Calculated properties

As1 Bi1 [P63mc]
functional: PBE
mean atomic volume: 35.6 Å³ per atom